At the ωB97X-D3(BJ) level, the initial complex formed between NiClI and HI in the gas phase before protolytic cleavage to NiI$_2$ and HCl (on the triplet surface) shows a distance between the Ni and Cl atoms whose bond is broken in the reaction of 2.12 Å, a Ni-Cl Mayer bond order (bond broken by the reaction) of 1.01, a distance between the H and I atoms whose bond is broken in the reaction of 1.61 Å, a H-I Mayer bond order (bond broken by the reaction) of 0.96, a nickel–iodine distance for the bond that the reaction forms of 2.62 Å and a Mayer bond order for the nickel–iodine bond established in the course of the reaction of 0.53.
At the ωB97X-D3(BJ) level, an intermediate of the gas-phase ligand exchange Ni(acac)2 + SiCl4 → Ni(acac)Cl + SiCl3OC(CH3)(CHC(CH3)(O)) (triplet, with both the old and the new bonds; acac: acetylacetonate) shows a Ni···Cl separation in the additional bonding contact between the reactants of 2.35 Å, a MBO of the extra Ni–Cl bond between the two reactants of 0.52, a Hirshfeld charge of the first reactant fragment of 0.33 e and a net spin population (α − β) on the first reactant moiety of 1.88.
At the ωB97X-D3(BJ) level, the gas-phase proton-transfer reaction Ni(OH)Cl + H$_2$O → Ni(OH)$_2$ + HCl shows a first reactant's reacting Ni–Cl bond length of 2.08 Å, a Mayer bond order of the reacting Ni-Cl bond in the first reactant of 1.08, a net charge on the Ni atom in reactant 1 by Hirshfeld partitioning of 0.44 e, a H–O bond length (reacting bond, second reactant) of 0.96 Å and a MBO of the reacting H–O bond in reactant 2 of 1.00.
At the ωB97X-V level, the reactant complex of the gas-phase ligand exchange Ni(tmeda)Cl2 + SiH2I2 → Ni(tmeda)ClI + SiH2ClI (triplet; tmeda: tetramethylethylenediamine) shows a distance between the Ni and Cl atoms whose bond is broken in the reaction of 2.24 Å, a Ni-Cl Mayer bond order (bond broken by the reaction) of 0.76, a distance between the Si and I atoms whose bond is broken in the reaction of 2.43 Å, a Si-I Mayer bond order (bond broken by the reaction) of 1.11, a nickel–iodine distance for the bond that the reaction forms of 3.58 Å and a Mayer bond order for the nickel–iodine bond established in the course of the reaction of 0.08.
According to ωB97X-D3(BJ), the pre-reactive complex for gas-phase ligand exchange between NiCl$_2$ and SiH$_2$Cl$_2$ to form NiHCl and SiHCl$_3$ (on the triplet surface) has a distance between the Ni and Cl atoms whose bond is broken in the reaction of 2.13 Å, a Ni-Cl Mayer bond order (bond broken by the reaction) of 0.93, a distance between the Si and H atoms whose bond is broken in the reaction of 1.47 Å, a Si-H Mayer bond order (bond broken by the reaction) of 0.95, a nickel–hydrogen distance for the bond that the reaction forms of 3.75 Å and a Mayer bond order for the nickel–hydrogen bond established in the course of the reaction of 0.00.